Computed values

NbPO5 (P4/nmm) by DFT-LDA (remark: doubtful: it includes the strain energy of another functional's geometry) => E_f -2.9 eV atom⁻¹